{"compound": "Al2GeMgSb4", "space_group": "I-42m, #121", "method": "r²SCAN+rVV10", "calculated density [g/cc]": 4.41, "formation energy with respect to competing phases [meV per atom]": 52, "cohesive energy [eV per atom]": 3.24}
{"compound": "CsTh6Al7Ge2Si9", "space_group": "Amm2", "method": "DFT (r2SCAN)", "calculated density [g/cc]": 6.41, "formation energy with respect to competing phases [meV per atom]": 9, "cohesive energy [eV per atom]": 4.92, "DOS at E_F [per eV per atom]": 0.49}
{"compound": "AlMg2Pt", "space_group": "P6_3/mmc, #194", "method": "DFT (r2SCAN)", "calculated density [g/cc]": 6.35, "formation energy with respect to competing phases [meV per atom]": -65, "cohesive energy [eV per atom]": 3.93, "DOS at E_F [per eV per atom]": 0.27}
{"compound": "C48Ga8Li19", "space_group": "P-3m1, #164", "method": "r²SCAN+rVV10", "calculated density [g/cc]": 2.74}
{"compound": "Ge2HfO18SiSr6Zr2", "space_group": "P-3, #147", "method": "DFT (r2SCAN)", "calculated density [g/cc]": 6.14, "formation energy with respect to competing phases [meV per atom]": 32, "cohesive energy [eV per atom]": 6.23}
{"compound": "KSmTe2", "space_group": "R-3m, #166", "method": "r²SCAN+rVV10", "calculated density [g/cc]": 5.12, "formation energy with respect to competing phases [meV per atom]": -146}
{"compound": "Tl4BeAl4Si2S13", "space_group": "I-4c2", "method": "DFT (r2SCAN)", "calculated density [g/cc]": 3.72, "formation energy with respect to competing phases [meV per atom]": 22, "cohesive energy [eV per atom]": 4.08}
{"compound": "CaMnO2", "space_group": "R-3m, #166", "method": "DFT (r2SCAN)", "calculated density [g/cc]": 4.34, "formation energy with respect to competing phases [meV per atom]": 45, "cohesive energy [eV per atom]": 5.26}
{"compound": "Ge3Zr5", "space_group": "I4/mcm, #140", "method": "DFT (r2SCAN)", "calculated density [g/cc]": 7.13, "formation energy with respect to competing phases [meV per atom]": 56, "cohesive energy [eV per atom]": 5.83, "DOS at E_F [per eV per atom]": 0.50, "lab value": "Ge3Zr5 (Mn5Si3 type, P63/mcm): density 7.29 g/cm³ (x-ray density)"}
{"compound": "CaGeI4", "space_group": "Cmmm, #65", "method": "DFT (r2SCAN)", "calculated density [g/cc]": 4.27, "formation energy with respect to competing phases [meV per atom]": 71, "cohesive energy [eV per atom]": 2.85}
{"compound": "orthorhombic perovskite CaO3V", "system": "no spin", "method": "DFT (r2SCAN)", "calculated density [g/cc]": 4.37, "cohesive energy [eV per atom]": 6.06, "DOS at E_F [per eV per atom]": 0.372, "lab value": "CaO3V (perovskite type, Pnma): density 4.291 g/cm³ (X-ray cell volume)"}
{"compound": "CuGe2Hf2Zn", "space_group": "Pmc2_1, #26", "method": "DFT (r2SCAN)", "calculated density [g/cc]": 10.79, "formation energy with respect to competing phases [meV per atom]": 47, "cohesive energy [eV per atom]": 4.79, "DOS at E_F [per eV per atom]": 0.32}